formula; symmetry; system; method; scalar surface stress ½ Tr f (positive if tensile) [N/m]
Ca5Pt2; C2/c, No. 15; (001) face, half a plane of Ca termination above Ca and CaPt; r²SCAN; 0.8
Ba3Y2O6; I4/mmm, No. 139; (001) face, O termination above Ba; r²SCAN; 1.3
Bi(TeO3)I; P21/c; (210) surface, ending in TeO (out of BiTeO2) over half a plane of O, Te, half a plane of I, O, half a plane of O, half a plane of I, half a plane of O, BiO (out of BiTeO2) and Bi; r²SCAN+rVV10; 0.0
MgSn2O3; Pnma, No. 62; (101) face, Sn (out of SnO) termination above O (out of Sn2O), Sn, O, Mg, O, 2 Sn (out of Sn2O), O (out of SnO) and O; r²SCAN; 0.7
Pd2Sn; Pnma, No. 62; (001) face, Pd termination above Sn; r²SCAN; 1.9
Ti2Se9; P-1, No. 2; (10-1) face, Se termination above Se and Se; r²SCAN+rVV10; 0.1
Ba7In2Se6F8; C2/m, No. 12; (010) face, Ba7In2Se6F8 termination above Ba7In2Se6F8; r²SCAN; 0.1
Nb3Au; Pm-3n, No. 223; (110) face, half a plane of Au termination above Nb; r²SCAN; 2.0
Ta6Mo5Mn; Immm, No. 71; (001) face, Ta2Mo2 termination above Ta2MoMn; r²SCAN; 3.9
Sr5Sn2P6; Pbam, No. 55; (100) face, half a plane of Sr termination above P; r²SCAN+rVV10; 0.6
V4SiC2; Cmcm, No. 63; (130) face, Si termination above V; r²SCAN; 3.5
NbRu; P4/mmm, No. 123; (110) face, NbRu termination above NbRu; r²SCAN; 2.9
Sc2WO6; P4_2/mnm, No. 136; (001) face, Sc termination above 2 O; r²SCAN; 1.0
Mn7Pd9; I4/mmm, No. 139; (101) face, half a plane of Mn2Pd2 termination above 2 Pd; r²SCAN; 0.8
C10H18Cu2N4O10; P-1, No. 2; (01-1) face, H (out of H2O2) termination above O (out of NHO), H, half a plane of H, H, N, NH (out of NHO), Cu, HO2 (out of H2O2) and H; r²SCAN+rVV10; -0.1
NpCu4Al8; I4/mmm; (110) surface, ending in half a plane of Cu over 2 Al; r²SCAN; 1.4